First-principles data

CaPdPtSi2 (I-4m2)
functional: r²SCAN
ρλ along the worst axis: 13.2 ×10⁻¹⁶ Ω m²

C7H4Ag3O5P (P2_1/c)
functional: r2SCAN+rVV10
m*h,a: 2.0 m₀
m*h,b: 11 m₀
mh* (⊥ ab plane): 13 m₀